First-principles data

We ran PBEsol ΔSCF on r2SCAN geometries on Al on Zn's site next to interstitial O in InGaZnO4 (space group P2/m) (Ga and Zn ordered in rows, charge +1, on the O site with 2 Ga at 1.89 to 1.90 Å and 2 Zn at 1.99 to 2.34 Å, atom: Al with 5 O at 1.81 to 1.91 Å, part of the defect) (remark: such values missed their lab check, which had only other elements) and found that its core-level Al 2p binding-energy shift (relative to Al on Ga's site at charge 0) is 0.38 eV.
We ran r2SCAN ΔSCF on HSE06 geometries on an Al atom (bonded to 3 O at 1.70 to 1.86 Å and 1 As at 2.45 Å; 1.3 Å into the amorphous Al2O3 from the interface) in a stack of Al$_2$O$_3$ on (110)-oriented In$_{0.5}$Ga$_{0.5}$As (remark: atoms' shifts narrowly missed their lab check; one small model of the interface; the alloy is an ordered stand-in; the frozen core made Al's shifts 12% off in test molecules) and found that its core-level Al 2p binding-energy shift (relative to the mean line inside the amorphous Al2O3) is -1.46 eV.